DFT results

Formula & Symmetry & System & Method & Remark & Result \\
\hline
hafnium silicate & I4_1/amd & Mn interstitial defect (Mn_i) & DFT-r2SCAN & a lower state may be missing & m_loc(Mn), q = 0, PAW-sphere projection 3.17 μB; m_loc(Mn), q = -1, PAW-sphere projection 2.10 μB; m_loc(Mn), q = -2, PAW-sphere projection 1.24 μB \\
boron carbide & Cm & Mn interstitial defect (Mn_i) & DFT-r2SCAN & a lower state may be missing & m_loc(Mn), q = +1, PAW-sphere projection 2.95 μB; m_loc(Mn), q = 0, PAW-sphere projection 2.17 μB; m_loc(Mn), q = -1, PAW-sphere projection 1.69 μB; m_loc(Mn), q = -2, PAW-sphere projection 1.03 μB \\